Computed values

formula  symmetry  system  experiment  theory  remark  result
RuCd2  P4/mmm  on the lattice of RuIn2  -  PBEsol+SOC  -  D(E) averaged from about 0.2 eV below to about 0.2 eV above E_F 0.841 states/eV per atom
half-Heusler MgCuSb  F-43m  -  -  DFT-PBEsol  -  D(E) averaged from about 0.2 eV below to about 0.2 eV above E_F 0.143 states/eV per atom
Pt2Mo-type VNi2  -  +0.8% biaxial strain in the (010) plane  -  hybrid DFT (HSE06)  -  D(E) averaged from about 0.2 eV below to about 0.2 eV above E_F 0.611 states/eV per atom; mean Fermi velocity ⟨v_F⟩ 4.922 10⁵ m/s; energy difference ΔE with respect to the unstrained lattice 0.941 meV per atom; average in-plane stress (tensile positive) 1.722 GPa
tetragonal Mn2FeZn  P4/mmm  -  -  DFT (r2SCAN)  doubtful: it relaxed to a cell whose proportions differ from the given one's by over 8%  D(E) averaged from about 0.2 eV below to about 0.2 eV above E_F 0.412 states/eV per atom; mean Fermi velocity ⟨v_F⟩ 4.129 10⁵ m/s; spin polarization near the Fermi level -51.83 %; Hill-averaged shear modulus G_H 75.66 GPa; Hill Young's modulus E_H 188.0 GPa; elastic constant C11 184.7 GPa
2H-tantalum ditelluride  -  -  -  DFT (LDA)  -  D(E) averaged from about 0.2 eV below to about 0.2 eV above E_F 0.880 states/eV per atom
orthorhombic Sc2HfTe4  Cmmm  -  -  hybrid DFT (HSE06)  -  D(E) averaged from about 0.2 eV below to about 0.2 eV above E_F 0.442 states/eV per atom; Hill-averaged shear modulus G_H 34.54 GPa; Hill Young's modulus E_H 84.93 GPa; ν_VRH 0.230; isotropic aggregate V_P 3.836 km s⁻¹; polycrystalline transverse sound velocity 2.273 km s⁻¹
orthorhombic TaW3  Immm  -  -  r2SCAN+SOC  -  D(E) averaged from about 0.2 eV below to about 0.2 eV above E_F 0.333 states/eV per atom; mean Fermi velocity ⟨v_F⟩ 7.545 10⁵ m/s
trigonal In4NP2Sb  P3m1  -  -  DFT (LDA)  -  D(E) averaged from about 0.2 eV below to about 0.2 eV above E_F 0.120 states/eV per atom
cubic ZrPdNiGa  F-43m  -  -  r2SCAN+rVV10  -  D(E) averaged from about 0.2 eV below to about 0.2 eV above E_F 0.690 states/eV per atom; mean Fermi velocity ⟨v_F⟩ 3.701 10⁵ m/s
trigonal InCdVBr6  P312  on the lattice of InMnVBr6  -  DFT-PBEsol  -  D(E) averaged from about 0.2 eV below to about 0.2 eV above E_F 0.618 states/eV per atom; spin polarization near the Fermi level 98.75 %; maximum spin magnetic moment on a single atom 1.942 Bohr magnetons
orthorhombic SnSi3  Pmma  -3% uniaxial strain along [001], other dimensions held  -  DFT (r2SCAN)  -  D(E) averaged from about 0.2 eV below to about 0.2 eV above E_F 0.097 states/eV per atom; energy difference ΔE with respect to the unstrained lattice 8.866 meV per atom; uniaxial stress (tension positive) -4.099 GPa
orthorhombic ScVB4  Immm  on the lattice of ScTaB4  -  DFT (LDA)  -  D(E) averaged from about 0.2 eV below to about 0.2 eV above E_F 0.224 states/eV per atom
Lu2PdAg  P4/mmm  -  -  BEEF-vdW  -  D(E) averaged from about 0.2 eV below to about 0.2 eV above E_F 0.685 states/eV per atom; mean Fermi velocity ⟨v_F⟩ 5.646 10⁵ m/s
rhombohedral WRu3Si4  R3  +1.5% shear strain between [11-20] and [1-100]  -  DFT (r2SCAN)  -  D(E) averaged from about 0.2 eV below to about 0.2 eV above E_F 0.533 states/eV per atom; energy difference ΔE with respect to the unstrained lattice 1.165 meV per atom; τ_shear 1.843 GPa
orthorhombic Ti6Cd2Cu  Fmmm  +2.25% uniaxial strain along [010], other dimensions held  -  hybrid DFT (HSE06)  -  D(E) averaged from about 0.2 eV below to about 0.2 eV above E_F 0.378 states/eV per atom
tetragonal TiNbMoSi5  P4/mmm  -  -  DFT (LDA)  -  D(E) averaged from about 0.2 eV below to about 0.2 eV above E_F 0.783 states/eV per atom
hexagonal GeCu  P63/mmc  -  -  DFT-PBEsol  -  D(E) averaged from about 0.2 eV below to about 0.2 eV above E_F 0.338 states/eV per atom; Drude plasma energy ħω_p averaged over directions 8.600 eV; free-carrier plasma energy in the ab plane 8.932 eV; Drude ħω_p (c-axis component) 7.893 eV; (ρλ)_avg over directions 7.604 10⁻¹⁶ Ω m²; ab-plane ρ × λ 7.160 10⁻¹⁶ Ω m²
Pt  Fm-3m  +2% uniaxial strain along [111]  unstrained Pt (Fm-3m): plasma energy = 6.6 eV (300 K, infrared Drude fit)  SCAN+rVV10  -  D(E) averaged from about 0.2 eV below to about 0.2 eV above E_F 1.579 states/eV per atom; mean Fermi velocity ⟨v_F⟩ 4.733 10⁵ m/s; Drude plasma energy ħω_p averaged over directions 9.408 eV; free-carrier plasma energy in the ab plane 9.651 eV; Drude ħω_p (c-axis component) 8.901 eV; (ρλ)_avg over directions 3.514 10⁻¹⁶ Ω m²
VFeF6  R-3  -  -  rev-vdW-DF2+U  -  D(E) averaged from about 0.2 eV below to about 0.2 eV above E_F 0.656 states/eV per atom; spin polarization near the Fermi level -100 %; maximum spin magnetic moment on a single atom 4.253 Bohr magnetons
cubic In6Al2O  Fm-3m  -  -  hybrid DFT (HSE06)  -  D(E) averaged from about 0.2 eV below to about 0.2 eV above E_F 0.389 states/eV per atom
tetragonal TiAu2  I4/mmm  -  -  DFT (r2SCAN)  -  D(E) averaged from about 0.2 eV below to about 0.2 eV above E_F 0.454 states/eV per atom; mean Fermi velocity ⟨v_F⟩ 3.344 10⁵ m/s; spin polarization near the Fermi level 44.19 %; maximum spin magnetic moment on a single atom 0.484 Bohr magnetons
rhombohedral InGaPSb  R3m  +3.6% uniaxial strain along [0001]  -  WC  -  D(E) averaged from about 0.2 eV below to about 0.2 eV above E_F 0.108 states/eV per atom; energy difference ΔE with respect to the unstrained lattice 10.15 meV per atom; uniaxial stress (tension positive) 3.173 GPa
rhombohedral Mo3Co3Al2  R32  -  -  SG4  -  D(E) averaged from about 0.2 eV below to about 0.2 eV above E_F 0.872 states/eV per atom
tetragonal GdSc4  I4/mmm  -  -  PBEsol+U  not the ground state  D(E) averaged from about 0.2 eV below to about 0.2 eV above E_F 1.739 states/eV per atom; spin polarization near the Fermi level -2.23 %; maximum spin magnetic moment on a single atom 7.064 Bohr magnetons